{"formula": "a free-standing (112) film of 8 cation layers cut from tetragonal (P42/nmc) ZrO2", "case": "indexed on a 3.6 × 3.6 × 5.2 Å cell, with 1 × (O added as a peroxide) on each face per 37 Å² cell", "xc": "r²SCAN+rVV10", "remark": "not checked against measurements; the k-mesh can miss a band edge", "ionization energy averaged over both surfaces [eV]": 6.65, "mean of the top- and bottom-surface EAs [eV]": 2.88, "theoretical VBM–CBM gap (counting any surface states) [eV]": 3.8}